Formula	Space group	Theory	Remark	Result
Ag2V2F15	C2/m	r2SCAN+U	-	calculated band-gap energy 0.24 eV
PaAu2	P6/mmm	r2SCAN	-	ρ 16.56 g/cm^3; energy relative to competing phases -181 meV/atom; cohesive energy (E_coh) 5.00 eV atom⁻¹; DOS at the Fermi level 0.33 per eV per atom
Na2PuF6	Immm	r2SCAN	-	calculated band-gap energy 1.34 eV
TiAuIn	P-62m	r2SCAN	the magnetic order is undecided	total magnetic moment per atom 0.41 μB per atom